First-principles data

WC run on scandium germanide (Sc2Ge) in P4/nmm, no. 129, Sn_{Ge} center, substituted fraction x = 1/8 finished: DOS near EF (about ±0.4 eV) = 0.944 states/eV per atom
r2SCAN run on Co-Cu compound Co3Cu2 in Cm, no. 8 finished: DOS near EF (about ±0.4 eV) = 0.747 states/eV per atom, electron spin polarization in an energy window around EF = -63.88 %, max. atomic spin moment ms = 1.959 μB
AM05 run on Ni-Cu-Al compound NiCu2Al4 in I4/mmm, no. 139, neutral Ni_{Al} center, 28 atoms/cell finished: DOS near EF (about ±0.4 eV) = 0.328 states/eV per atom
LDA run on Pd-Ag-Bi compound Pd5Ag2Bi in C2/m, no. 12 finished: DOS near EF (about ±0.4 eV) = 0.459 states/eV per atom